First-principles data

BaSrHf2O6 (P4/mmm) (+1.6% biaxial strain in the (001) plane) was studied in GGA-PBE, where its strain along the (001) plane normal equals -0.720 %. TaNbCo6 (P4/mmm) (-0.8% biaxial strain parallel to (001)) was studied in GGA-PBEsol, where its strain along the (001) plane normal equals 0.749 %. Within GGA-PBEsol, Ba2SeS (P4/mmm) (+2.4% biaxial strain parallel to (001)) is found to have a strain along the (001) plane normal of -0.695 %. K2HgTiTe4 (I-42m) (-4.5% biaxial strain in the (001) plane) was studied in GGA-PBE, where its strain along the (001) plane normal equals 2.598 %. Within GGA-PBE, NbW2 (I4/mmm) (-0.8% biaxial strain parallel to (001)) is found to have a strain along the (001) plane normal of 0.659 %. GeSiC2 (P-4m2) (-0.75% biaxial strain parallel to (001)) was studied in GGA-PBE, where its strain along the (001) plane normal equals 0.484 %. Within GGA-PBE, MgZnO2 (P4/mmm) (+3% biaxial strain in the (001) plane) is found to have a strain along the (001) plane normal of -2.514 %. Within DFT-LDA, hafnium silicate (HfSiO4) (I-4m2) (+0.75% biaxial strain parallel to (001)) is found to have a strain along the (001) plane normal of -0.710 %. MgTaNbO6 (P-421m) (-2.4% biaxial strain parallel to (001)) was studied in GGA-PBEsol, where its strain along the (001) plane normal equals 1.690 %. Within GGA-PBEsol, CuAu-I-type Ga2AsSb (+3% biaxial strain parallel to (001)) is found to have a strain along the (001) plane normal of -2.942 %. Within DFT-LDA, Sr2MoCrO6 (P4/mmm) (-1% biaxial strain parallel to (001)) (remark: not the ground state) is found to have a strain along the (001) plane normal of 0.694 %. Within r²SCAN, Cu2ZnGeTe4 (I-42m) (+1% biaxial strain parallel to (001)) is found to have a strain along the (001) plane normal of -1.145 %.